First-principles data

Compound	Space group	System	Functional	Result	experiment
Ni	I4/mmm	-	DFT-PBE	density of states within about 0.2 eV of the Fermi level 1.379 states/eV per atom; mean Fermi velocity 3.264 10⁵ m/s; spin polarisation near the Fermi level -72.03 %; largest spin moment on one atom 0.671 μB	Ni (fcc, Fm-3m): ordered moment 0.6 μB (for Ni, 0 K, neutron diffraction)
NbMo$_3$As$_4$	Pm	(001)-plane biaxial strain: +1%	DFT-PBEsol	density of states within about 0.2 eV of the Fermi level 0.570 states/eV per atom; energy relative to the unstrained cell 1.980 meV/atom; mean in-plane stress, positive in tension 2.011 GPa	-